compound; case; functional; remark; Maxwell-averaged electron ionisation rate coefficient ⟨σv⟩ at Te = 2 eV [m³/s]; Maxwell-averaged electron ionisation rate coefficient ⟨σv⟩ at Te = 3 eV [m³/s]; Maxwell-averaged electron ionisation rate coefficient ⟨σv⟩ at Te = 5 eV [m³/s]; Maxwell-averaged electron ionisation rate coefficient ⟨σv⟩ at Te = 10 eV [m³/s]
gaseous MgCl(NHMe); name: chloro(methylamido)magnesium; binary-encounter-Bethe (BEB) theory on Hartree-Fock orbitals with an ωB97M-V threshold; not checked against measurements; 4.4e-16; 3.1e-15; 1.8e-14; 8.6e-14
gaseous InMe2(O2CH); name: (formato)dimethylindium; binary-encounter-Bethe (BEB) theory on Hartree-Fock orbitals with an ωB97M-V threshold; not checked against measurements; 2.2e-16; 2e-15; 1.4e-14; 8.3e-14
gaseous HfCl3I; name: trichloroiodohafnium; binary-encounter-Bethe (BEB) theory on Hartree-Fock orbitals with an ωB97M-V threshold; "not checked against measurements; Hartree-Fock's electronic state may differ from DFT's"; 4.3e-16; 3.8e-15; 2.5e-14; 1.3e-13
gaseous InMeEt; name: ethyl(methyl)indium; binary-encounter-Bethe (BEB) theory on Hartree-Fock orbitals with an ωB97M-V threshold; not checked against measurements; 9.9e-16; 5e-15; 2.4e-14; 1e-13
gaseous AlOCl2; name: dichlorooxoaluminium; binary-encounter-Bethe (BEB) theory on Hartree-Fock orbitals with an ωB97M-V threshold; not checked against measurements; 9.3e-17; 1.1e-15; 9.6e-15; 5.8e-14
gaseous PtHMe3; name: hydridotrimethylplatinum; binary-encounter-Bethe (BEB) theory on Hartree-Fock orbitals with an ωB97M-V threshold; "not checked against measurements; Hartree-Fock's electronic state may differ from DFT's"; 4.9e-16; 3.4e-15; 2.1e-14; 1.1e-13
gaseous IrF2(NH2); name: amidodifluoroiridium; binary-encounter-Bethe (BEB) theory on Hartree-Fock orbitals with an ωB97M-V threshold; "not checked against measurements; Hartree-Fock's electronic state may differ from DFT's"; 2.1e-16; 1.6e-15; 1e-14; 5.5e-14
gaseous AlMe(OMe); name: methoxo(methyl)aluminium; binary-encounter-Bethe (BEB) theory on Hartree-Fock orbitals with an ωB97M-V threshold; not checked against measurements; 6.8e-16; 3.6e-15; 1.8e-14; 8e-14